Simulation summary

compound & system & method & remark & result \\
\hline
decomposition of surface-bound NH$_3$ to surface-bound NH$_2$ and H on Ru(0001) with 5.9 coadsorbed NH per nm² & 1.02 nm² cell & harmonic transition-state theory on RPBE//rev-vdW-DF2 & - & log10 of the forward rate coefficient in s⁻¹ at 200 °C 2.3; log10 of the forward rate coefficient in s⁻¹ at 300 °C 4.2; log10 of the forward rate coefficient in s⁻¹ at 400 °C 5.6 \\
H-transfer step from adsorbed CH$_3$CHOH to the Mo(110) surface, CH$_3$CHOH* → CH$_2$CHOH* + H* & - & harmonic transition-state theory on r2SCAN+rVV10//rev-vdW-DF2 & the same calculation in rev-vdW-DF2 missed its lab check on barriers & log10 of the forward rate coefficient in s⁻¹ at 200 °C 10.3; log10 of the forward rate coefficient in s⁻¹ at 300 °C 10.7; log10 of the forward rate coefficient in s⁻¹ at 400 °C 11.1; log10(k$_{rev}$/s⁻¹) at 300 °C, per site at unit coverages 4.4 \\